Q: What does GGA-PBEsol give for Pt3Te2 [R32]?
A: The mean atomic volume is 20.8 A^3/atom.